Zr2V3Ru [R-3m] / DFT (r2SCAN) / imaginary dielectric function ε2 (interband only) at 0.5 eV: 71 / imaginary dielectric function ε2 (interband only) at 0.75 eV: 59 / imaginary dielectric function ε2 (interband only) at 1 eV: 41 / imaginary dielectric function ε2 (interband only) at 1.25 eV: 45 / imaginary dielectric function ε2 (interband only) at 1.5 eV: 49 / imaginary dielectric function ε2 (interband only) at 2 eV: 33
BaAu5In [R-3m] / DFT (r2SCAN) / density of states at the Fermi level with spin-orbit coupling: 0.31 per eV per atom